Simulation summary

Crystal, Space group, Case, Theory, Atomic volume [Å³ per atom]
MgCaAsI, R-3m, -, PET-OMat-S+D3(BJ) (machine-learned potential), 28.7
Ga3P2N, P3m1, -, DFT-r2SCAN, 17.2
Zn2Rb2OSeS, Cm, -, DFT-r2SCAN, 23.1
AlB2-type NbB2, P6/mmm, -, TM, 9.1
Cd2Hg2SeTe3, Fmm2, -, optPBE-vdW, 35.4
CdZn2HgSSe3, Cm, (001)-plane biaxial strain: -0.75%, DFT-PBEsol, 24.2
CdRhNiPb, F-43m, -, DFT-PBEsol, 16.3
ZnPt2Rh, Cmmm, -, DFT (LDA), 13.8
CuAg2AsS4, I-42m, -, DFT-PBEsol, 20.3
In4PAsN2, P-42m, -, DFT-r2SCAN, 20.8
CuNiBaSi, P63mc, -, WC, 19.9
Mg2Pb3S5, R-3m, +2% uniaxial strain along [1-100], DFT (LDA), 21.8